Computed values

Calculations on monoclinic HfCoIr2Si4 (Pm) (biaxial ε_∥ = +1.5%, (001) plane) with PBEsol yield a maximum first-shell bond length around cobalt of 2.364 Å and a perpendicular strain ε_⊥ along the (001) normal of -1.557 %.